Simulation summary

[r2SCAN] MgSc₃H₆ (#166) (remark: the crystal is unstable): reaction energy for H₂ evolution = 0.05 eV per molecule
[r2SCAN] Ru₂CaSr₃H₁₂ (#115): reaction energy for H₂ evolution = 2.07 eV per molecule, relative mass loss Δm/m0 for the first H₂ release step = 1.75 %
[r2SCAN] BeH₅B (#24) (remark: the crystal is unstable): reaction energy for H₂ evolution = 0.05 eV per molecule
[r²SCANh] AlLiH₄ (#65) (remark: the crystal is unstable): reaction energy for H₂ evolution = 0.20 eV per molecule
[r²SCANh] Be₇Mg₃H₂₀ (#4) (remark: the crystal is unstable): reaction energy for H₂ evolution = 0.26 eV per molecule
[r²SCANh] NaGaH4 (Cmcm): reaction energy for H₂ evolution = 0.13 eV per molecule, relative mass loss Δm/m0 for the first H₂ release step = 2.08 %
[r2SCAN] AlFeLiH₆ (#149) (remark: the crystal is unstable): reaction energy for H₂ evolution = 0.06 eV per molecule
[r2SCAN] Y₃CaH₈ (#221) (remark: the crystal is unstable): reaction energy for H₂ evolution = 1.76 eV per molecule
[r²SCANh] RuSr₂H₆ (#225): reaction energy for H₂ evolution = 2.23 eV per molecule, relative mass loss Δm/m0 for the first H₂ release step = 2.14 %
[r²SCANh] NdScB₆H₂₄ (#202): reaction energy for H₂ evolution = 0.23 eV per molecule, relative mass loss Δm/m0 for the first H₂ release step = 2.45 %
[r²SCANh] ScB₃H₁₂ (#226): reaction energy for H₂ evolution = 0.22 eV per molecule, relative mass loss Δm/m0 for the first H₂ release step = 7.60 %
[r2SCAN] Y₃CaH₆ (#166) (remark: the crystal is unstable): reaction energy for H₂ evolution = 2.22 eV per molecule
[r2SCAN] PdSc₃H₄ (#123) (remark: the crystal is unstable): reaction energy for H₂ evolution = 1.96 eV per molecule
[r2SCAN] La₄H₇ (#215) (remark: the crystal is unstable): reaction energy for H₂ evolution = 2.14 eV per molecule
[r2SCAN] VMnH4 (P4/mmm): reaction energy for H₂ evolution = 0.14 eV per molecule, relative mass loss Δm/m0 for the first H₂ release step = 0.92 %
[r²SCANh] o-LiBH₄: reaction energy for H₂ evolution = 0.65 eV per molecule, relative mass loss Δm/m0 for the first H₂ release step = 10.03 %